Simulation summary

According to PBEsol on r2SCAN geometries, platinum in place of an tungsten atom in amorphous W<sub>2</sub>N (averaged over the different sites) (remark: not checked against measurements; a learned potential made the glass; some hops end in hardly any well; some hops differ from the host atom's; sites were chosen for an easy hop of the host's atom) has a ΔE<sub>a</sub> vs W self-diffusion, vacancy hop (barrier difference − binding) of -0.88 eV.